Calculated properties

PBEsol gives Ca3Ag3AsP2 (P3) a calculated gap between filled and empty levels of 0.000 eV.
r²SCAN predicts that the (110) surface plane of ordered Hf0.5Zr0.5C (P4/mmm, no. 123) (film 4.7 angstroms in thickness) has a work function of 2.93 eV.